DFT results

Calculations on C on Ga's site with added H near the interface of Si3N4 on the polar faces of GaN (3.7 Å into the GaN from interface 1, the Ga face, (0001), of GaN against Si3N4) with hybrid DFT (HSE06) (remark: one site in one model; the passivant doesn't stay bonded at the defect; not checked against measurements) yield an energy of reaction for passivation, with the atomic chemical potential fixed by H$_{2}$ molecules and E$_{F}$ at the centre of the GaN band gap (negative if energy is released) of -1.27 eV. With DFT (r2SCAN), we obtain for O on C's site with added H near the interface of nitrided SiO2 on the polar faces of 4H-SiC (3.3 Å into the 4H-SiC from interface 1, the Si face, (0001), of 4H-SiC against nitrided SiO2) (remark: one site in one model; not checked against measurements) an energy of the passivation reaction with atoms taken from or returned to H$_{2}$ molecules, for a Fermi level in the middle of the 4H-SiC band gap (negative when exothermic) of 0.14 eV.